DFT results

bare α-Al2O3(0001), surface Al atom (bonded to 3 O, and to N of the adsorbate; 0.4 Å above the adsorbate-free surface's top heavy atom; one of 3 alike) beside intact adsorbed Al(NMe2)3, coverage 0.73 per nm²; r2SCAN ΔSCF on r2SCAN+rVV10 geometries (remark: its lab check passed, but had no case like this; partly dissociated, with a bond stretched by over 18%; its calibration, in a metal, may not carry over); binding energy Eb of the aluminum 2p3/2 level with respect to the vacuum level of the surface without adsorbates (calibrated to one measured line) 78.36 eV
AlN(0001) slab with three F adatoms per four first-layer Al atoms, surface Al atom (bonded to 3 N and F; 1.8 Å below the adsorbate-free surface's top heavy atom; Al-N 1.86 to 1.93 Å, Al-F 1.90 Å) beside intact adsorbed AlCl3, surface concentration Γ = 1.00 nm⁻²; r2SCAN ΔSCF on r2SCAN+rVV10 geometries (remark: its lab check passed, but had no case like this; the slab has an unscreened polarization field; partly dissociated, with a bond stretched by over 18%; the slab's own field lowers the top's lines by roughly 0.55 eV against the substrate's; its calibration, in a metal, may not carry over; at best metastable, as a reacted form is lower; a bond of the surface opens); binding energy Eb of the aluminum 2p3/2 level with respect to the vacuum level of the surface without adsorbates (calibrated to one measured line) 80.88 eV